DFT results

Compound  System  Functional  Remark  Result
oxygen-doped wurtzite Al0.67Sc0.33N (12.5% of the anion sites) with 4.17% compensating cation vacancies  zero stress, single Al30Sc16N42O6 SQS, lowest-energy unconstrained switching path found, 48 f.u. reversed  r²SCAN  not checked against measurements  switching barrier 64.7 meV per formula unit
wurtzite ZnO with Li on 4.17% of the cation sites and In on 4.17% of the cation sites  stress-free, one quasi-random Zn44Li2In2O48 cell, uniform polarization reversal through the layered hexagonal structure  r2SCAN+rVV10  not checked against measurements  switching barrier 88.1 meV per formula unit; energy of the reversed state relative to the start, with the dopants left in place 0.5 meV per formula unit; spontaneous polarization (half the charge switched along c) 84.0 μC/cm²
yttrium-doped wurtzite Al0.67Sc0.33N (8.33% of cation sites)  (0001)-oriented film at -1% epitaxial strain, biaxial, one Al28Sc16Y4N48 special quasirandom structure, uniform switching through the hexagonal layered (h-BN-type) phase  PBEsol  not checked against measurements  switching barrier 241.5 meV per formula unit; energy of the reversed state relative to the start, with the dopants left in place 4.7 meV per formula unit
polar o-phase of HfO2 (Pca2₁)  (111)-oriented film under -2% epitaxial (biaxial) strain, coherent switching by the shift-across (SA) path through Pbcm  LDA  not checked against measurements  switching barrier 151.5 meV per formula unit; spontaneous polarization (half the charge switched along c) 65.7 μC/cm²
polar o-Hf0.5Zr0.5O2 with 3.12% of the cations replaced by Te  zero external stress, single Zr16Hf15TeO64 SQS cell, concerted ferroelectric switching by O migration across the cation layers via Pbcm  r2SCAN+rVV10  not checked against measurements  switching barrier 153.8 meV per formula unit; energy of the reversed state relative to the start, with the dopants left in place 0.5 meV per formula unit; spontaneous polarization (half the charge switched along c) 68.8 μC/cm²
scandium-doped Hf0.5Zr0.5O2 in the polar Pca2_1 phase, Sc on 6.25% of cation sites with compensating V_O on 1.56% of O sites  Hf15Zr15Sc2O63 SQS (one configuration), (001) film strained biaxially by -1%, collective polarization reversal, anions crossing the cation planes, Pbcm-mediated  LDA  not checked against measurements  switching barrier 145.0 meV per formula unit; energy of the reversed state relative to the start, with the dopants left in place 2.2 meV per formula unit; spontaneous polarization (half the charge switched along c) 66.6 μC/cm²
Be,O-codoped wurtzite GaN with 2.08% of the cation sites occupied by Be and 2.08% of the anion sites by O  zero stress, single Ga47BeN47O SQS, lowest-energy unconstrained switching path found, 48 f.u. reversed  PBEsol  not checked against measurements  switching barrier 111.6 meV per formula unit
wurtzite Ga0.75Sc0.25N with B on 16.7% of the cation sites  stress-free, one quasi-random Ga28Sc12B8N48 cell, uniform polarization reversal through the layered hexagonal structure  HSE06 on r2SCAN+rVV10 geometries  not checked against measurements  switching barrier 236.2 meV per formula unit
gadolinium-doped wurtzite AlN (8.33% of cation sites)  (0001)-oriented film at -3% epitaxial strain, biaxial, one Al44Gd4N48 special quasirandom structure, uniform switching through the hexagonal layered (h-BN-type) phase  PBEsol  not checked against measurements  switching barrier 616.9 meV per formula unit; energy of the reversed state relative to the start, with the dopants left in place 0.7 meV per formula unit
wurtzite AlN with Zn on 16.7% of the cation sites and Ta on 8.33% of the cation sites  stress-free, one quasi-random Al36Zn8Ta4N48 cell, lowest unconstrained path found for polarization reversal in 48 formula units  r²SCAN  not checked against measurements  switching barrier 78.7 meV per formula unit
polar orthorhombic (Pca2_1) Hf0.5Zr0.5O2, Y on 3.12% of cation sites, Gd on 3.12% of cation sites, compensating O vacancies on 1.56% of O sites  zero external stress, single Hf15Zr15YGdO63 SQS cell, concerted ferroelectric switching by O migration across the cation layers via Pbcm  PBEsol  not checked against measurements  switching barrier 146.3 meV per formula unit; energy of the reversed state relative to the start, with the dopants left in place 3.2 meV per formula unit; spontaneous polarization (half the charge switched along c) 66.2 μC/cm²
polar orthorhombic (Pca2_1) HfO2, Y on 3.12% of cation sites, Gd on 3.12% of cation sites, compensating O vacancies on 1.56% of O sites  all stresses relaxed to zero, one SQS model Hf30YGdO63, homogeneous (not domain-wall) switching with polar and spacer layers swapped  HSE06 on r2SCAN+rVV10 geometries  not checked against measurements; may be too low, as this method's own top may lie elsewhere; another path to the same state is lower  switching barrier 52.1 meV per formula unit
polar orthorhombic (Pca21) HfO2 with Al on 6.25% of the cation sites and Ta on 6.25% of the cation sites  stress-free, one quasi-random Hf28Al2Ta2O64 cell, lowest unconstrained path found for polarization reversal in 32 formula units  r²SCAN  not checked against measurements  switching barrier 33.8 meV per formula unit
polar orthorhombic (Pca21) ZrO2 with Sr on 3.12% of the cation sites and compensating vacancies on 1.56% of the O sites  (001) film at +2% biaxial strain, one quasi-random Zr31SrO63 cell, uniform polarization reversal with oxygen crossing the cation planes, through Pbcm  LDA  not checked against measurements  switching barrier 126.7 meV per formula unit; energy of the reversed state relative to the start, with the dopants left in place -0.1 meV per formula unit; spontaneous polarization (half the charge switched along c) 65.9 μC/cm²
strontium-doped HfO2 in the polar Pca2_1 phase, Sr on 3.12% of cation sites with compensating V_O on 1.56% of O sites  Hf31SrO63 SQS (one configuration), (001) film strained biaxially by +1%, collective polarization reversal, anions crossing the cation planes, Pbcm-mediated  LDA  not checked against measurements  switching barrier 159.2 meV per formula unit; energy of the reversed state relative to the start, with the dopants left in place -0.1 meV per formula unit; spontaneous polarization (half the charge switched along c) 65.8 μC/cm²
polar o-HfO2 with 6.25% of the cations replaced by Ce  (001) film, -2% biaxial strain, one Hf30Ce2O64 SQS, lowest-barrier unconstrained switching path found, 32 f.u.  PBEsol  not checked against measurements; the path passes a structure below both polar states  switching barrier 34.0 meV per formula unit
polar orthorhombic (Pca21) ZrO2  (111) film at -3% biaxial strain, uniform polarization reversal with oxygen crossing the cation planes, through Pbcm  r2SCAN+rVV10  not checked against measurements  switching barrier 98.9 meV per formula unit; spontaneous polarization (half the charge switched along c) 63.1 μC/cm²; spontaneous polarization (normal to the film) 38.1 μC/cm²
polar Pca2₁ HfO2 with cation-site fractions of 6.25% La and 3.12% W  zero stress, single Hf29La2WO64 SQS, lowest-energy unconstrained switching path found, 32 f.u. reversed  PBEsol  not checked against measurements  switching barrier 36.8 meV per formula unit
lutetium-doped HfO2 in the polar Pca2_1 phase, Lu on 12.5% of cation sites with compensating V_O on 3.12% of O sites  zero stress, single Hf28Lu4O62 SQS, lowest-energy unconstrained switching path found, 32 f.u. reversed  PBEsol  not checked against measurements  switching barrier 31.3 meV per formula unit
Ga,F-codoped polar orthorhombic Hf0.5Zr0.5O2 (Pca2₁) with Ga on 3.12% of cation sites and F on 1.56% of anion sites  zero external stress, single Zr16Hf15GaO63F SQS cell, concerted ferroelectric switching by O migration across the cation layers via Pbcm  r²SCAN  not checked against measurements  switching barrier 152.0 meV per formula unit; energy of the reversed state relative to the start, with the dopants left in place -0.7 meV per formula unit; spontaneous polarization (half the charge switched along c) 70.1 μC/cm²
erbium-doped ZrO2 in the polar Pca2_1 phase, Er on 6.25% of cation sites with compensating V_O on 1.56% of O sites  all stresses relaxed to zero, one SQS model Zr30Er2O63, homogeneous (not domain-wall) switching with polar and spacer layers swapped  PBEsol  not checked against measurements  switching barrier 32.8 meV per formula unit; energy of the reversed state relative to the start, with the dopants left in place 15.6 meV per formula unit; spontaneous polarization (half the charge switched along c) 48.5 μC/cm²
polar orthorhombic (Pca21) HfO2 with Al on 3.12% of the cation sites and Ta on 3.12% of the cation sites  stress-free, one quasi-random Hf30AlTaO64 cell, uniform polarization reversal through the tetragonal structure  PBEsol  not checked against measurements; the tetragonal structure is distorted  switching barrier 66.2 meV per formula unit; energy of the reversed state relative to the start, with the dopants left in place -0.3 meV per formula unit; spontaneous polarization (half the charge switched along c) 52.3 μC/cm²
wurtzite AlN with Mg on 12.5% of the cation sites and Si on 12.5% of the cation sites  stress-free, one quasi-random Al36Mg6Si6N48 cell, uniform polarization reversal through the layered hexagonal structure  PBEsol  not checked against measurements  switching barrier 191.4 meV per formula unit; energy of the reversed state relative to the start, with the dopants left in place -1.1 meV per formula unit; spontaneous polarization (half the charge switched along c) 133.5 μC/cm²
polar orthorhombic (Pca2_1) HfO2, Al on 6.25% of cation sites, Si on 3.12% of cation sites, compensating O vacancies on 1.56% of O sites  zero external stress, single Hf29Al2SiO63 SQS cell, concerted ferroelectric switching via tetragonal geometry  PBEsol  not checked against measurements; the tetragonal structure is distorted  switching barrier 66.5 meV per formula unit; energy of the reversed state relative to the start, with the dopants left in place 50.4 meV per formula unit; spontaneous polarization (half the charge switched along c) 39.3 μC/cm²
polar orthorhombic (Pca21) Hf0.5Zr0.5O2 with Gd on 6.25% of the cation sites and compensating vacancies on 1.56% of the O sites  (001) film at -1% biaxial strain, one quasi-random Hf15Zr15Gd2O63 cell, uniform polarization reversal with oxygen crossing the cation planes, through Pbcm  PBEsol  not checked against measurements  switching barrier 143.8 meV per formula unit; energy of the reversed state relative to the start, with the dopants left in place 3.1 meV per formula unit; spontaneous polarization (half the charge switched along c) 65.9 μC/cm²
gadolinium-doped wurtzite GaN (4.17% of cation sites)  zero stress, single Ga46Gd2N48 SQS, lowest-energy unconstrained switching path found, 48 f.u. reversed  r2SCAN+rVV10  not checked against measurements  switching barrier 111.6 meV per formula unit
barium-doped HfO2 in the polar Pca2_1 phase, Ba on 3.12% of cation sites with compensating V_O on 1.56% of O sites  Hf31BaO63 SQS (one configuration), (111) film strained biaxially by -3%, collective polarization reversal, anions crossing the cation planes, Pbcm-mediated  PBEsol  not checked against measurements  switching barrier 124.4 meV per formula unit; energy of the reversed state relative to the start, with the dopants left in place -8.6 meV per formula unit; spontaneous polarization (half the charge switched along c) 62.0 μC/cm²
wurtzite GaN with Sc on 25% of the cation sites  (0001) film at -1% biaxial strain, one quasi-random Ga36Sc12N48 cell, uniform polarization reversal through the layered hexagonal structure  PBEsol  not checked against measurements  switching barrier 420.7 meV per formula unit; energy of the reversed state relative to the start, with the dopants left in place 1.5 meV per formula unit
polar orthorhombic (Pca2_1) HfO2, Y on 6.25% of cation sites, Si on 3.12% of cation sites, compensating O vacancies on 1.56% of O sites  zero external stress, single Hf29Y2SiO63 SQS cell, concerted ferroelectric switching via tetragonal geometry  r2SCAN+rVV10  not checked against measurements  switching barrier 58.2 meV per formula unit; energy of the reversed state relative to the start, with the dopants left in place 39.9 meV per formula unit; spontaneous polarization (half the charge switched along c) 45.3 μC/cm²
scandium-doped wurtzite GaN (33.3% of cation sites)  (0001) film, +3% biaxial strain, one Ga32Sc16N48 SQS, lowest-barrier unconstrained switching path found, 48 f.u.  r²SCAN  not checked against measurements  switching barrier 62.0 meV per formula unit
polar orthorhombic (Pca21) HfO2 with Y on 6.25% of the cation sites, compensating vacancies on 1.56% of the O sites and uncompensated vacancies on 1.56% of the O sites  stress-free, one quasi-random Hf30Y2O62 cell, lowest unconstrained path found for polarization reversal in 32 formula units  r2SCAN+rVV10  not checked against measurements; a path that begins at a vacancy wasn't tried  switching barrier 49.8 meV per formula unit
polar orthorhombic (Pca21) HfO2 with Al on 6.25% of the cation sites and compensating vacancies on 1.56% of the O sites  (001) film at +2% biaxial strain, one quasi-random Hf30Al2O63 cell, uniform polarization reversal with oxygen crossing the cation planes, through Pbcm  r2SCAN+rVV10  not checked against measurements  switching barrier 180.2 meV per formula unit; energy of the reversed state relative to the start, with the dopants left in place 12.3 meV per formula unit; spontaneous polarization (half the charge switched along c) 75.8 μC/cm²